Calculated properties

MACE-MPA-0 (machine-learned potential) gives Ti5MoCu2 (I4/mmm, #139) a cell volume per atom of 16 Å³/atom.

SevenNet-l3i5 (machine-learned potential) gives Ag2CuAl3 (P4/mmm, #123) (lattice parameters set to Rh2CuAl3 values) a stiffness matrix element C44 of 66.58 GPa and a Poisson's ratio (Hill) of 0.429.

PBE0@PBE predicts that SrCaHf2O6 (I-42m, #121) has a calculated minimum direct energy gap of 6.757 eV.

PBEsol gives ScZn5 (P6/mmm, #191) a cell volume per atom of 15 Å³/atom.

r2SCAN gives LiTcO4 (Cmcm, #63) (lattice parameters set to LiMnO4 values) a median of the energy distribution of optical transitions of 6.707 eV.

HSE06 predicts that V10Ru (C2/m, #12) ((001)-plane biaxial strain: -2%) has a cell volume per atom of 13 Å³/atom.

HSE06+D3 gives GeCl3F3Si (C2/m, #12) (pressurized to 1 GPa) a calculated minimum direct energy gap of 6.367 eV and a directional harmonic mean hole mass ⟨1/m_h*⟩⁻¹ of 1.835 mₑ.

vdW-DF3-opt1 gives Ga2In2Se3Te3 (P2/m) (remark: doubtful: it relaxed to a cell whose proportions differ from the given one's by over 8%) a cell volume per atom of 26 Å³/atom.

AFQMC gives CsCl-type MgO a cohesive energy E_c of 4.335 eV/atom. Experiment gives MgO (Fm-3m) a cohesive energy of 1013 kJ/mol (sum over several changes of state).

HSE06 predicts that Hf5Sb4 (I4/m) has a D(E) averaged from about 0.2 eV below to about 0.2 eV above E_F of 0.681 states/eV per atom.

HISS predicts that ZrMn6Ge6 (P6/mmm, #191) (120° spin configuration) (remark: doubtful: it includes the strain energy of another functional's geometry) has an energy relative to the ferromagnetically initialized state of -117.0 meV per Mn atom.

PBEsol+D3 predicts that C18H12N2S2 (C2) has an electron band mass of 2.87 mₑ.

rev-vdW-DF2 predicts that WTe3Se8 (R-3m, #166) has a cell volume per atom of 27 Å³/atom.

r2SCAN+D3(BJ) gives SrBi2S4 (R-3m, #166) a D_calc of 5.684 g/cm^3, a mean nearest-neighbor separation of 2.826 angstrom, a lattice parameter a of 4.088 angstrom, a c-axis lattice parameter of 38.38 angstrom and a min. NN distance for Bi of 2.734 angstrom.

WC gives zinc-blende Si0.5Sn0.5 (remark: doubtful: it includes the strain energy of another functional's geometry) an energy difference ΔE with respect to the P3m1 phase of 2.42 meV atom⁻¹.

CAM-B3LYP gives Mg6TiO8 (Fm-3m, #225) (+2% uniaxial deformation along [001], cell otherwise fixed) (remark: without LO-TO splitting) an ω_max(Γ) of 695 cm⁻¹.